[DD-PBE0 on HSE06 geometries] diamond cubic Si (Fd-3m), Ga on Si's site next to interstitial Fe, charge 0, spin 3/2, about C3v symmetry, nucleus: Si with 4 Si at 2.34 to 2.39 Å and 1 Fe at 2.45 Å, 2.45 Å from the atom with the most spin, mean of 3 alike (remark: the isotropic part lacks core polarization): ²⁹Si isotropic hf coupling (Axx + Ayy + Azz)/3 = -0.07 MHz, axial spin-dipolar term b of the ²⁹Si A-tensor (A∥ = a_iso + 2b) = 1.34 MHz
[PBEsol on HSE06 geometries] 4H-SiC (P6₃mc), defect pair of a phosphorus dopant on a silicon site and a vacant carbon site (P_Si–Va_C), 4H polytype, charge 0, spin 1/2, on the quasi-cubic site of C and the quasi-cubic site of Si, about Cs symmetry, nucleus: Si with 4 C at 1.88 to 1.89 Å, 3.06 Å from the atom with the most spin, mean of 2 alike (remark: the isotropic part lacks core polarization): ²⁹Si isotropic hf coupling (Axx + Ayy + Azz)/3 = -31.4 MHz, axial spin-dipolar term b of the ²⁹Si A-tensor (A∥ = a_iso + 2b) = -2.12 MHz
[PBEsol on HSE06 geometries] β-Si3N4 (P63/m), P on Si's site next to interstitial H, charge +1, spin 1/2, about C1 symmetry, nucleus: Si with 4 N at 1.72 to 1.78 Å, 2.7 Å from the atom with the most spin, mean of 2 alike (remark: this charge is never the stable one; the isotropic part lacks core polarization): ²⁹Si isotropic hf coupling (Axx + Ayy + Azz)/3 = -2.56 MHz, axial spin-dipolar term b of the ²⁹Si A-tensor (A∥ = a_iso + 2b) = -0.49 MHz
[PBEsol on HSE06 geometries] α-quartz SiO₂ (P3₂21), defect pair of an arsenic dopant on a silicon site and an oxygen interstitial (As_Si–Oᵢ), charge 0, spin 1/2, about C1 symmetry, nucleus: Si with 4 O at 1.61 to 1.62 Å, 2.98 Å from the atom with the most spin (remark: the isotropic part lacks core polarization): ²⁹Si isotropic hf coupling (Axx + Ayy + Azz)/3 = 6.63 MHz, axial spin-dipolar term b of the ²⁹Si A-tensor (A∥ = a_iso + 2b) = -0.65 MHz
[r2SCAN on HSE06 geometries] zincblende Si₀.₅Ge₀.₅, defect pair of a phosphorus dopant on a germanium site and a vacant silicon site (P_Ge–Va_Si), an ordered alloy, charge 0, spin 1/2, about Cs symmetry, nucleus: Si with 4 Ge at 2.39 to 2.41 Å, 2.4 Å from the atom with the most spin, mean of 2 alike (remark: the isotropic part lacks core polarization): ²⁹Si isotropic hf coupling (Axx + Ayy + Azz)/3 = -12.1 MHz, axial spin-dipolar term b of the ²⁹Si A-tensor (A∥ = a_iso + 2b) = -4.06 MHz
[PBEsol on HSE06 geometries] Si2N2O (Cmc21), O on N's site, charge -2, spin 1/2, about C1 symmetry, nucleus: Si with 1 O at 1.71 Å and 2 N at 1.78 to 1.82 Å, 2.58 Å from the atom with the most spin (remark: this charge is never the stable one; the isotropic part lacks core polarization): ²⁹Si isotropic hf coupling (Axx + Ayy + Azz)/3 = 58.0 MHz, axial spin-dipolar term b of the ²⁹Si A-tensor (A∥ = a_iso + 2b) = -15.4 MHz